First-principles data

Task: estimate the r2SCAN result for LaMoN₃ in R3c.
Answer: electron eff. mass (ab plane) 0.89 m_e and c-axis electron effective mass 0.72 m_e

Q: What does HSE06 give for RbCaCuH₄ in P2₁/m?
A: The calculated VBM–CBM gap is 3.70 eV.

Task: estimate the r2SCAN result for SrCaO₂ in I4₁/amd.
Answer: bulk modulus K 104 GPa

Task: estimate the r2SCAN result for ThCo₂Si₂ in I4/mmm.
Answer: distance between the nearest cobalt and silicon atoms 2.30 Å and distance between the nearest thorium and cobalt atoms 3.12 Å